Simulation summary

[DFT (PBEsol)] CoSi2 in Fm-3m, randomly placed interstitial C atoms, 2.9 per 100 lattice sites, begun near sites of Co, with those atoms pushed between the sites instead: change in energy per interstitial (if begun instead on the site that a learned potential chose) = 0.26 eV, change in energy per interstitial (if begun instead on the site that a DFT search chose) = 0.19 eV
[LDA on PBEsol geometries] IrAl in Pm-3m, randomly placed interstitial N atoms, 6.1 per 100 lattice sites, begun on the site that a DFT search chose (remark: the interstitials may not be on their most stable site; many interstitials left their starting site; a cell changed shape, which a film might not allow; not fully relaxed): change in energy per interstitial (if begun instead on the site that a learned potential chose) = 0.09 eV